monoclinic BaIrCu in #12, Ca-on-Ba substitution, 1 of 12 replaced / PBEsol / density of states within about 0.4 eV of the Fermi level 0.514 states/eV per atom
In3AsSb2 in P1, neutral In vacancy (next to 1 As, 2 In and 3 Sb), 36-atom cell / r²SCAN / density of states within about 0.4 eV of the Fermi level 0.364 states/eV per atom
Hf3Zr3C2N4 in P3m1 / LDA / density of states within about 0.4 eV of the Fermi level 0.269 states/eV per atom
TaRhP in Pnma, S substituting for P, 1 in 8 / r²SCAN / density of states within about 0.4 eV of the Fermi level 0.508 states/eV per atom